Simulation summary

Zr15VO32 (space group P1), (012) surface / r2SCAN (remark: may be polar) / E$_{surf}$ 1.22 J/m^2
(11-20) Ni$_8$LaSrB$_2$ surface (space group P6/mmm), spin polarization neglected / LDA / E$_{surf}$ 2.14 J/m^2
(102) Sc$_2$BiO$_2$ surface (space group I4/mmm) / PBEsol / E$_{surf}$ 0.85 J/m^2
(10-12) Al$_2$LaGe$_2$ surface (space group P-3m1) / r2SCAN / E$_{surf}$ 0.77 J/m^2